Calculated properties

Q: What does DFT (r2SCAN) give for the Mn5SiB2 (001) surface (space group I4/mcm)?
A: The workfunction is 4.60 eV.

Q: What does r²SCAN+rVV10 give for the KMoOCl5 (112) surface (space group C2/m)?
A: The specific surface energy is 0.12 J m⁻².

Q: What does the bands' velocities (r²SCAN, with PBEsol's spin-orbit correction) give for Pd2CuSn (space group P4/mmm) (spin-orbit: if heavy)?
A: The unscreened plasma frequency ωp from the r²SCAN functional is 6.40 eV.

Q: What does DFT (r2SCAN) give for the MnAg3 (001) surface (space group Imma)?
A: The specific surface energy is 1.04 J m⁻².

As measured, Ti2GaN (P63/mmc) has a density of 5.73 g/cm³ (hexagonal, from lattice parameters).
Q: What does DFT (r2SCAN) give for Ti2GaN (space group P63/mmc)?
A: The mass density is 5.78 g/cc, the E_hull (compound itself excluded from the hull) is -41 meV atom⁻¹, the cohesive energy (E_coh) is 5.57 eV/atom and the DOS at EF is 0.41 per eV per atom.

Task: estimate the r²SCAN+rVV10 result for HgZrHSCl (space group P3m1).
Answer: V/N 19.9 Å³ per atom

Task: estimate the r²SCAN+rVV10 result for Pb2SeS (space group R-3m) (temperature: 300).
Answer: largest principal value of the r2SCAN BTE lattice thermal conductivity tensor at 300 K 1.41 W/m·K, Tr(κL)/3 of the isotopically pure material at 300 K (BTE, r2SCAN functional) 1.37 W/m·K, 4ph scattering rate Γ_4ph normalised by the total rate for heat-carrying modes at 300 K (BTE with r2SCAN force constants) 19.3 %, cutoff MFP giving half of the total lattice thermal conductivity at 300 K by the BTE with the r2SCAN meta-GGA 3.6 nm, lattice thermal conductivity along the a axis at 300 K from the Boltzmann transport equation with r2SCAN 1.34 W/m·K and lattice thermal conductivity along the b axis at 300 K (BTE, r2SCAN) 1.34 W/m·K

Task: estimate the r²SCAN+U result for Cu2Pd2O3 (space group I41/amd).
Answer: enthalpy of formation -0.59 eV/atom